First-principles data

| Crystal | System | Functional | Remark | Result |
|---|---|---|---|---|
| short-circuited Pt(111)/wurtzite AlN(0001)/Pt(111) capacitor | 8 cation planes thick, fcc Pt strained to fit the film, abrupt single-domain model, with 1/3 N added for each outermost cation at its top interface, polarized toward the top interface, at the interface that the polarization points away from | r2SCAN+rVV10 | not checked against measurements; an electrode reconstructed | interfacial separation (outermost film cations to first electrode plane) 2.64 Å; intralayer buckling of the electrode's 1st layer 0.40 Å; areal charge density σ of the nearer electrode half from Bader analysis 1.17 e/nm²; average net Bader charge of the outermost N in the film -1.95 e; maximum height of the film's N atoms above its outermost cation plane 0.51 Å |
| shorted capacitor of wurtzite AlN (0001) on Pt(111) and under Ti-ended TiN(111) | 8 cation planes thick, fcc Pt and rock-salt TiN strained to fit the film, abrupt single-domain model, polarized toward the top interface, at the interface that the polarization points away from | r2SCAN+rVV10 | not checked against measurements; an electrode reconstructed | interfacial separation (outermost film cations to first electrode plane) 2.63 Å; intralayer buckling of the electrode's 1st layer 0.33 Å; areal charge density σ of the nearer electrode half from Bader analysis 1.22 e/nm²; average net Bader charge of the outermost N in the film -1.96 e; maximum height of the film's N atoms above its outermost cation plane 0.52 Å |
| short-circuited TiN(111)/Al₀.₆₇Sc₀.₃₃N(0001)/TiN(111) capacitor with a wurtzite film and Ti-terminated electrodes | 8 cation planes thick, ordered alloy with zigzag chains of the rarer cation, rock-salt TiN strained to fit the film, single domain, with 1/3 O added for each outermost cation at its top interface, polarized toward the top interface, at the interface that the polarization points toward | r2SCAN+rVV10 | not checked against measurements; the electrode is strained by up to 5.6% | interfacial separation (outermost film cations to first electrode plane) 2.91 Å; intralayer buckling of the electrode's 1st layer 0.24 Å; areal charge density σ of the nearer electrode half from Bader analysis 2.61 e/nm²; average net Bader charge of the outermost N in the film -2.23 e; average net Bader charge of the outermost O in the film -1.50 e; maximum height of the film's N atoms above its outermost cation plane -0.53 Å |
| ferroelectric o-phase (Pca21) Hf₀.₅Zr₀.₅O₂ (001) layer between two grounded N-terminated TiN (111) contacts | 8 cation planes thick, ordered alloy, rock-salt TiN strained to fit the film, abrupt single-domain model, polarization counted from cubic fluorite, with 1/2 O added for each outermost cation at its top interface, polarized away from the top interface, at the interface that the polarization points toward | r2SCAN+rVV10 | not checked against measurements; an electrode reconstructed; the film reconstructed here | interfacial separation (outermost film cations to first electrode plane) 2.17 Å; intralayer buckling of the electrode's 1st layer 0.15 Å; areal charge density σ of the nearer electrode half from Bader analysis -2.33 e/nm²; average net Bader charge of the outermost O in the film -1.26 e; maximum height of the film's O atoms above its outermost cation plane 0.56 Å |
| a shorted capacitor of tetragonal (P42/nmc) Hf0.5Zr0.5O2 (100) between O-ended RuO2(100) electrodes | 8 cation planes thick, ordered alloy, clamped to the polar phase's lattice, pseudocubic indices, fourfold axis in the plane along the polar phase's long axis, rutile RuO2 strained to fit the film, abrupt single-domain model, at the wider of its two interfaces | r2SCAN+rVV10 | not checked against measurements; an electrode reconstructed; the film reconstructed here | interfacial separation (outermost film cations to first electrode plane) 1.66 Å; intralayer buckling of the electrode's 1st layer 0.45 Å; areal charge density σ of the nearer electrode half from Bader analysis -1.32 e/nm²; average net Bader charge of the outermost O in the film -1.13 e; maximum height of the film's O atoms above its outermost cation plane 1.12 Å |
| short-circuited stack of SrO-ended SrRuO₃(001) bottom electrode, tetragonal P4mm BaTiO₃ (001) film and SrO-ended SrMoO₃(001) top electrode | 17 cation planes thick, ending in TiO2, cubic perovskite SrRuO3 and cubic perovskite SrMoO3 strained to fit the film, abrupt single-domain model, polarized away from the top interface, reached by spontaneous reversal from the opposite polarity, at the interface that the polarization points toward | r2SCAN+rVV10 | not checked against measurements | interfacial separation (outermost film cations to first electrode plane) 1.88 Å; intralayer buckling of the electrode's 1st layer 0.12 Å; areal charge density σ of the nearer electrode half from Bader analysis 0.53 e/nm²; average net Bader charge of the outermost O in the film -1.32 e; maximum height of the film's O atoms above its outermost cation plane -0.09 Å |
| a shorted capacitor of polar (Pca21) Hf0.5Zr0.5O2 (001) between W(110) electrodes | 8 cation planes thick, ordered alloy, bcc W strained to fit the film, abrupt single-domain model, polarization counted from cubic fluorite, with Mo in place of the metal of the electrode's first plane at its top interface, polarized away from the top interface, at the interface that the polarization points toward | r2SCAN+rVV10 | not checked against measurements | interfacial separation (outermost film cations to first electrode plane) 2.55 Å; intralayer buckling of the electrode's 1st layer 0.33 Å; areal charge density σ of the nearer electrode half from Bader analysis -0.08 e/nm²; average net Bader charge of the outermost O in the film -1.26 e; maximum height of the film's O atoms above its outermost cation plane 0.90 Å |
| Pca2_1 Hf₀.₅Zr₀.₅O₂(111) ferroelectric capacitor with Pt(111) electrodes under short-circuit boundary conditions | 6 cation planes thick, ordered alloy, fcc Pt strained to fit the film, abrupt single-domain model, polarization counted from cubic fluorite, with 1/2 N added for each outermost cation at its top interface, polarized toward the top interface, at the interface that the polarization points toward | r2SCAN+rVV10 | not checked against measurements; an electrode reconstructed | interfacial separation (outermost film cations to first electrode plane) 3.39 Å; intralayer buckling of the electrode's 1st layer 0.27 Å; areal charge density σ of the nearer electrode half from Bader analysis 0.29 e/nm²; average net Bader charge of the outermost N in the film -0.39 e; average net Bader charge of the outermost O in the film -1.28 e; maximum height of the film's N atoms above its outermost cation plane 1.67 Å |
| short-circuited MIM structure (insulator: wurtzite Al₀.₈₆B₀.₁₄N(0001), electrodes: MoSi₂(110)) | 8 cation planes thick, ordered alloy with zigzag chains of the rarer cation, tetragonal MoSi2 strained to fit the film, abrupt single-domain model, at the interface that the polarization points away from | r2SCAN+rVV10 | not checked against measurements; an electrode reconstructed | interfacial separation (outermost film cations to first electrode plane) 2.59 Å; intralayer buckling of the electrode's 1st layer 0.76 Å; areal charge density σ of the nearer electrode half from Bader analysis 5.08 e/nm²; average net Bader charge of the outermost N in the film -2.24 e; maximum height of the film's N atoms above its outermost cation plane 0.75 Å |
| shorted capacitor of tetragonal (P42/nmc) HfO2 (100) between O-ended IrO2(100) electrodes | 8 cation planes thick, clamped to the polar phase's lattice, pseudocubic indices, fourfold axis in the plane along the polar phase's long axis, rutile IrO2 strained to fit the film, abrupt single-domain model, at the narrower of its two interfaces | r2SCAN+rVV10 | not checked against measurements; the electrode is strained by up to 5.1%; the film didn't stay uniform, so its phase and any polarization are only the starting ones; an electrode reconstructed; the film reconstructed here | interfacial separation (outermost film cations to first electrode plane) 1.58 Å; intralayer buckling of the electrode's 1st layer 0.78 Å; areal charge density σ of the nearer electrode half from Bader analysis -1.42 e/nm²; average net Bader charge of the outermost O in the film -1.11 e; maximum height of the film's O atoms above its outermost cation plane 1.54 Å |
| Pca2_1 Hf₀.₅Zr₀.₅O₂(111) ferroelectric capacitor with Rh(111) electrodes under short-circuit boundary conditions | 6 cation planes thick, ordered alloy, fcc Rh strained to fit the film, abrupt single-domain model, polarization counted from cubic fluorite, with 1/2 O removed and 1/2 F added for each outermost cation at its top interface, polarized away from the top interface, at the interface that the polarization points away from | r2SCAN+rVV10 | not checked against measurements | interfacial separation (outermost film cations to first electrode plane) 2.90 Å; intralayer buckling of the electrode's 1st layer 0.21 Å; areal charge density σ of the nearer electrode half from Bader analysis -0.72 e/nm²; average net Bader charge of the outermost F in the film -0.79 e; average net Bader charge of the outermost O in the film -1.25 e; maximum height of the film's F atoms above its outermost cation plane 0.95 Å |
| short-circuited WN(0001)/Al₀.₈₆Sc₀.₁₄N(0001)/WN(0001) capacitor with a wurtzite film and W-terminated electrodes | 8 cation planes thick, ordered alloy with zigzag chains of the rarer cation, NiAs-type WN strained to fit the film, abrupt single-domain model, at the interface that the polarization points toward | r2SCAN+rVV10 | not checked against measurements | interfacial separation (outermost film cations to first electrode plane) 2.61 Å; intralayer buckling of the electrode's 1st layer 0.29 Å; areal charge density σ of the nearer electrode half from Bader analysis -4.54 e/nm²; average net Bader charge of the outermost N in the film -2.31 e; maximum height of the film's N atoms above its outermost cation plane -0.45 Å |
| MFM capacitor of tetragonal (P4mm) PbZr₀.₅Ti₀.₅O₃ (001) with its Ir-terminated IrAl(001) top and bottom electrodes shorted | 16 cation planes thick, ending in (Zr,Ti)O2 below and PbO above, ordered alloy, CsCl-type IrAl strained to fit the film, abrupt single-domain model, polarized away from the top interface, at the interface that the polarization points away from | r2SCAN+rVV10 | not checked against measurements; the electrode is strained by up to 5.7% | interfacial separation (outermost film cations to first electrode plane) 2.53 Å; intralayer buckling of the electrode's 1st layer 0.14 Å; areal charge density σ of the nearer electrode half from Bader analysis 0.77 e/nm²; average net Bader charge of the outermost O in the film -1.14 e; maximum height of the film's O atoms above its outermost cation plane 0.49 Å |
| polar Pca2_1 ZrO₂(001) slab between the (110) faces of two molybdenum electrodes shorted together | 8 cation planes thick, bcc Mo strained to fit the film, abrupt single-domain model, polarization counted from cubic fluorite, with 1/2 H added for each outermost cation at its top interface, polarized away from the top interface, at the interface that the polarization points away from | r2SCAN+rVV10 | not checked against measurements | interfacial separation (outermost film cations to first electrode plane) 2.81 Å; intralayer buckling of the electrode's 1st layer 0.28 Å; areal charge density σ of the nearer electrode half from Bader analysis 4.34 e/nm²; average net Bader charge of the outermost H in the film -0.49 e; average net Bader charge of the outermost O in the film -1.24 e; maximum height of the film's H atoms above its outermost cation plane 1.73 Å |
| short-circuited ZrN(111)/Zn₀.₆₇Mg₀.₃₃O(0001)/ZrN(111) capacitor with a wurtzite film and Zr-terminated electrodes | 8 cation planes thick, ordered alloy with zigzag chains of the rarer cation, rock-salt ZrN strained to fit the film, single domain, at the interface that the polarization points toward | r2SCAN+rVV10 | not checked against measurements; an interface reacted | interfacial separation (outermost film cations to first electrode plane) 3.15 Å; intralayer buckling of the electrode's 1st layer 0.01 Å; areal charge density σ of the nearer electrode half from Bader analysis 12.08 e/nm²; average net Bader charge of the outermost O in the film -1.43 e; maximum height of the film's O atoms above its outermost cation plane 2.02 Å |
| ferroelectric o-phase (Pca21) Hf₀.₅Zr₀.₅O₂ (001) layer between two grounded O-terminated IrO₂ (100) contacts | 8 cation planes thick, ordered alloy, rutile IrO2 strained to fit the film, abrupt single-domain model, polarization counted from cubic fluorite, with 1 O added for each outermost cation at its top interface, polarized toward the top interface, at the interface that the polarization points toward | r2SCAN+rVV10 | not checked against measurements; the film reconstructed here | interfacial separation (outermost film cations to first electrode plane) 2.34 Å; intralayer buckling of the electrode's 1st layer 0.41 Å; areal charge density σ of the nearer electrode half from Bader analysis 1.41 e/nm²; average net Bader charge of the outermost O in the film -0.97 e; maximum height of the film's O atoms above its outermost cation plane 1.90 Å |
| a shorted capacitor of polar (Pca21) ZrO2 (001) between Ti-ended TiN(111) electrodes | 8 cation planes thick, rock-salt TiN strained to fit the film, abrupt single-domain model, polarization counted from cubic fluorite, with 1/2 N added for each outermost cation at its top interface, polarized away from the top interface, at the interface that the polarization points away from | r2SCAN+rVV10 | not checked against measurements | interfacial separation (outermost film cations to first electrode plane) 2.79 Å; intralayer buckling of the electrode's 1st layer 0.13 Å; areal charge density σ of the nearer electrode half from Bader analysis 9.87 e/nm²; average net Bader charge of the outermost N in the film -1.77 e; average net Bader charge of the outermost O in the film -1.38 e; maximum height of the film's N atoms above its outermost cation plane 1.54 Å |